{"compound": "CrZrSnO6", "space_group": "P42nm", "method": "r2SCAN+U", "mean Cr on-site force constant [N/m]": 371, "mean Zr on-site force constant [N/m]": 292, "mean Sn on-site force constant [N/m]": 376, "mean O on-site force constant [N/m]": 209}
{"compound": "tin(II) chloride phosphate (Sn2(PO4)Cl)", "space_group": "Ama2", "system": "positive charge carriers (holes)", "method": "HSE06+SOC", "600 K Seebeck coefficient when doped to 1e+18 carriers per cubic centimeter [uV/K]": 597, "600 K Seebeck coefficient when doped to 1e+19 carriers per cubic centimeter [uV/K]": 401, "600 K Seebeck coefficient when doped to 1e+20 carriers per cubic centimeter [uV/K]": 226, "600 K Seebeck coefficient when doped to 1e+21 carriers per cubic centimeter [uV/K]": 95}